Computed values

| Crystal | Space group | System | Theory | Ionization potential [eV] |
|---|---|---|---|---|
| orthorhombic SnAl4O7 | Pmn2_1 | (100) surface, terminated by AlO over O, from the bulk band edges | DFT-r2SCAN | 6.51 |